Formula, Symmetry, Case, Theory, Remark, Result
Zn-Hf co-doped wurtzite AlN with 8.33% Zn and 8.33% Hf on the cation sites, -, "(0001) film, in-plane biaxial strain +3%, a single quasi-random Al₄₀Zn₄Hf₄N₄₈ configuration", PBEsol, not checked against measurements, lattice parameter a 3.264 Å; lattice constant c 4.882 Å
"OH- and NH-terminated β-Si₃N₄(0001) (6.0 OH/nm², 6.0 NH/nm²)", -, "reaction O-H* + Ru(tmm)(CO)3 → O-Ru(CO)3(tmm·H)* (Ru(tmm)(CO)3 = tricarbonyl(trimethylenemethane)ruthenium) at a full inhibitor layer of (dimethylamino)trimethylsilane (bound by SiMe3(NMe2) + H* → SiC3H9* + C2H7N; 2.0 per nm²), at a gas pressure of 10 Pa, in a 1.50 nm² simulation cell", transition-state theory on ωB97M-V//r²SCAN+rVV10, "not checked against measurements; no saddle was found; the product can fall back, so it assumes a further step that takes 1 s; the products lie above the transition state; the slab has a lower form; with estimated vibrations", "base-10 logarithm of the per-site net rate in s⁻¹ at 150 °C, assuming no competing reactions -31.4; base-10 logarithm of the per-site net rate in s⁻¹ at 250 °C, assuming no competing reactions -28.1; base-10 logarithm of the per-site net rate in s⁻¹ at 350 °C, assuming no competing reactions -25.9"
CHCC adsorbed on Mo/Si-terminated tetragonal MoSi2(110), -, -, rev-vdW-DF2, -, shortest C–Si bond length between adsorbate and surface 1.88 Å; shortest C–Mo bond length between adsorbate and surface 2.31 Å; d_max(C-C) within the adsorbate 1.39 Å; d(C–H) in the adsorbate 1.08 Å
restructured clean β-Ga₂O₃(010) after a surface hydrogen uptake of 14.6 atoms nm⁻², -, 1.37 nm² surface cell, r²SCAN+rVV10, "a rebuilt layer, which a real surface needn't reach", "⟨q_Bader⟩, added H, CN_O = 1 0.61 e; average H–O distance for added H with 1 bonded O neighbours 0.972 Å"
the reaction Ti(CH3)2* + H* → Ti(CH3)* + CH4* on Si-terminated C54-TiSi2(111), -, -, r²SCAN+rVV10//rev-vdW-DF2, "the same calculation in rev-vdW-DF2 missed its lab check; a lower path, on which other bonds change too, may exist", transition-state energy relative to the separately adsorbed reactants 0.89 eV
reaction Ru(EtCp)(dmpd)* → Ru(EtCp)* + dmpd* on Ru(0001) precovered with 1.3 dmpd per nm², -, "1.59 nm² cell, dmpd: 2,4-dimethylpentadienyl", harmonic transition-state theory on r²SCAN+rVV10//rev-vdW-DF2, "the same calculation in rev-vdW-DF2 missed its lab check on clean surfaces' barriers; any barrier to entering the layer is left out; only an estimate, as no saddle converged; may be too fast, as any rise to the separated fragments isn't counted", "log10 of the reactive sticking coefficient at 300 °C, neglecting site blocking by the layer -1.0"
aqueous-phase reaction of H₂F₃⁻ with Si(SiH₃)F₂-SiH₃ (Si cluster model) that breaks the Si-Si bond, -, "plus 3 explicit H2O, etchant conc. 1 M, proceeding associatively", ωB97M-V/C-PCM//B3LYP-D4, "this method missed its lab check; no saddle was found, so a constrained structure stands in for it", "ΔG‡(TS1) vs. separated reactants (Si–F formation + H transfer, 25 °C) 35.0 kJ mol⁻¹; Gibbs energy change from the separated reactants to transition state 2 (Si–Si bond scission) at 25 °C 69.2 kJ mol⁻¹"
(100) HfF₄ with one additional HfF₄ unit, -, "reaction Hf* + 4 F* + 4 Al(CH3)3(g) → Hf(CH3)4(g) + 4 AlF(CH3)2(g) at the added Hf atom (originally bonded to 6 F), 1.52 nm² surface cell", HSE06-D3(BJ)//r²SCAN+rVV10, r2SCAN+rVV10 missed its lab check on which materials etch, net reaction energy per atom removed 2.88 eV
"In-Ga-Zn oxide (amorphous, 1:1:2 metal atomic ratio)", -, "O atom (bonded to 2 In and 1 Ga at 1.82 to 2.15 Å), pristine, quenched model 1", HSE06 on r²SCAN geometries, such values missed their lab check; a learned potential made the glass, C_Q (e²qQ/h) of ¹⁷O 5.35 MHz
gas-phase dissociative electron attachment e⁻ + Hf(MeCp)2Me(OMe) → Hf(MeCp)2Me + OCH3⁻, -, -, ωB97M-V//ωB97X-D3(BJ), not checked against measurements, thermodynamic threshold (T = 0 K) 3.16 eV
the gas-phase ion-pair formation e⁻ + SnCl2(OMe) → SnCl2⁻ + OCH3⁺ (rearranged) + e⁻, -, -, PBE0-D3(BJ)//ωB97X-D3(BJ), not checked against measurements, thermodynamic threshold (T = 0 K) 6.98 eV
copper (Cu), Fm3̄m, Sb_Cu at the unstable stacking fault along the 1/6[112̄] slip path on (111), RPBE on r²SCAN geometries, not checked against measurements, segregation energy at the site closest to the fault plane (negative = bound) -0.143 eV